| Compound | Space group | Method | Volume [Å3/atom] |
|---|---|---|---|
| GaB2As3 | I-4m2 | PET-OMAD-S (machine-learned potential) | 16.3 |
| Cd2Zn5S7 | R3m | r²SCAN | 21.1 |